First-principles data

Li_Ag in AgCuAl2 intermetallic [P4mm] (substituted fraction x = 1/8) was studied in GGA-PBE (remark: doubtful: it includes the strain energy of another functional's geometry), where its energy of substitution equals -0.61 eV.
Zn_Cu in copper aluminum gallium oxide Cu2AlGaO4 [P-3m1] (substituted fraction x = 1/8) was studied in PBE+D3 (remark: doubtful: it includes the strain energy of another functional's geometry), where its energy of substitution equals 0.31 eV.
Within GGA-PBE, In substituting for Si (next to 5 Si and 5 W) in W3MoSi8 [Pmmm] (1 in 16) is found to have an energy of substitution of 2.50 eV.
Within PET-OMat-S (machine-learned potential), Bi_Pb in lead tin sulfide Pb2SnS3 [P-3m1] (substituted fraction x = 1/8) is found to have an energy of substitution of 0.80 eV.
C_N (next to 3 Ge) in Ge3Si3N8 [P-6] (substituted fraction x = 1/16) was studied in MS2 (remark: doubtful: it includes the strain energy of another functional's geometry), where its energy of substitution equals 2.47 eV.
Ta_Zr in zirconium niobium fluoride ZrNbF6 [Fm-3m] (substituted fraction x = 1/4) was studied in r²SCAN, where its energy of substitution equals 3.92 eV.
Within LDA, Mg_Ga in GaBP2 [P3m1] (substituted fraction x = 1/9) (remark: doubtful: it includes the strain energy of another functional's geometry) is found to have an energy of substitution of 0.76 eV.
Ga_Al (site 2 of 5) in WMoAl10 intermetallic [P312] (substituted fraction x = 1/30) was studied in r²SCAN (remark: doubtful: it includes the strain energy of another functional's geometry), where its energy of substitution equals 0.49 eV.